Calculated properties

Crystal  Symmetry  Case  Theory  Remark  Result
monoclinic hafnium oxide  P2_1/c, #14  substitutional As on the Hf site (AsHf), total magnetic moment 1 μB for q = 0 and 0 μB for q = -1  r2SCAN  one charge is never the lowest (negative U)  mass-weighted lattice relaxation ΔQ between the 0 and -1 charge states 2.06 amu^½ Å; largest atom displacement on changing charge state, 0/-1 0.20 Å
alpha-Al2O3  R-3c  Os on Al's site, net spin 1 μB at charge 0 and 0 μB at charge -1  HISS  -  mass-weighted lattice relaxation ΔQ between the 0 and -1 charge states 1.20 amu^½ Å; largest atom displacement on changing charge state, 0/-1 0.08 Å
β-silicon nitride  -  Au interstitial (Au(i)), total magnetic moment 0 μB for q = +1 and 1 μB for q = 0  HISS  -  mass-weighted lattice relaxation ΔQ between the +1 and 0 charge states 1.36 amu^½ Å; largest atom displacement on changing charge state, +1/0 0.17 Å
α-quartz silica  -  substitutional Cd on the Si site (CdSi), net magnetization 4 μB (q = +2), 3 μB (q = +1), metastable geometry for q = +1  r2SCAN  the same atoms are lower as another defect; the spin is unsure; one charge would lose its carrier to a band  mass-weighted lattice relaxation ΔQ between the +2 and +1 charge states 2.53 amu^½ Å; largest atom displacement on changing charge state, +2/+1 0.17 Å